Computed values

compound; space group; system; method; remark; result
WPd12In3; P4/mmm; neutral Pd vacancy (site 4 of 5), 32-atom cell, from the pure elements; HSE06; doubtful: it includes the strain energy of another functional's geometry; formation energy 2.07 eV
HfTi4Mo3Si8; Pmm2; As substituting for Si (site 2 of 4), 1 in 16; HSE06; -; substitution energy 0.02 eV
Ce3Rh2; R-3, No. 148; (0001) slab, 10.6 Å film; PBEsol; -; surface energy 1.08 J/m²
BaAuO2; C2/m; (110) surface, 14.7 Å film; r2SCAN; -; theoretical band gap 0.00 eV